Crystal & Space group & System & Method & Remark & Result \\
\hline
hexagonal TiZnAl & P6₃/mmc & +2% uniaxial strain parallel to [11̄00] & DFT-PBEsol & doubtful & density of states within about 0.2 eV of the Fermi level 0.509 states/eV per atom \\
tetragonal Fe₂CrCSn & P4/mmm & (001) biaxial strain, ε_∥ = +2%, ε_⊥ = 0 & DFT-PBEsol & - & mean distance to the nearest neighbour 2.107 Å; shortest distance from Cr to its first shell of neighbours 1.936 Å; longest distance from Cr to its first shell of neighbours 1.936 Å \\